When one impact of a neutral 25 eV Ar atom on fluorinated monoclinic HfO2(-111), with 18.3 F per nm² (incident along the normal, on a line that passes 1.14 Å from F 1.0 Å above the top and 1.30 Å from Hf 0.5 Å below the top, slab at 0 K) is calculated with r2SCAN molecular dynamics (remark: one trajectory, not a mean), the maximum depth d_max of Ar below the topmost host atom (negative above it) is -0.43 Å, the distance of closest approach between the projectile and any F atom is 1.73 Å, the distance of closest approach between the projectile and any Hf atom is 2.01 Å, the distance of closest approach between the projectile and any O atom is 2.00 Å, the energy of the most energetic O recoil in the target is 1.40 eV and the energy of the most energetic Hf recoil in the target is 1.79 eV.